DFT results

| compound | symmetry | system | method | result |
|---|---|---|---|---|
| (100)-oriented GaAlN₂ surface | Pmn2₁, #31 | 4.8 Å thick film | PET-OMAD-S+D3(BJ) (machine-learned potential) | γ_surf 2.58 J/m^2 |
| bismuth antimonide (BiSb) | R3m, #160 | (112̄0) facet, 11.0 Å thick film | DFT (PBEsol) | IP 4.23 eV |
| (100)-oriented Ta₂AsP surface | Imm2, #44 | 5.1 Å thick film | DFT (PBE) | γ_surf 2.41 J/m^2 |
| Y₂AlSi₂ | C2/m, #12 | - | DFT (PBEsol) | DOS within ~0.4 eV of E_F 0.432 states/eV per atom |